Calculated properties

(100) silicon with a 2×1 dimer reconstruction and every dimer atom singly Br-terminated, etch step (*Si)2(*SiBr)SiBr + H2O(g) → (*Si)2(*SiBr)Si(OH) + HBr(g) (H2O replacing Br), supercell cross-section 1.18 nm² by r2SCAN+rVV10 (remark: the saddle covers only a later part of the step; the saddle may be that of another motion) -> change in the cell's outward dipole (at the transition state, from the surface before the step) 0.00 e Å, Hirshfeld charge of the reacting Si atom (at the transition state) 0.16 e, Hirshfeld charge of the reacting Br atom (at the transition state) -0.13 e, Hirshfeld charge of the reacting O atom (at the transition state) -0.24 e, Hirshfeld charge of the reacting H atom (at the transition state) 0.04 e
H-terminated Ge(111) (one H per surface Ge atom), etch step (*Ge)SiH2(OH) → *GeH + SiH(OH)(g) (SiH(OH) leaving), supercell cross-section 1.25 nm² by r2SCAN+rVV10 (remark: the saddle covers only part of the step) -> change in the cell's outward dipole (at the transition state, from the surface before the step) -0.08 e Å, Hirshfeld charge of the reacting Ge atom (at the transition state) 0.06 e, Hirshfeld charge of the reacting Si atom (at the transition state) 0.19 e, Hirshfeld charge of the reacting H atom (at the transition state) -0.05 e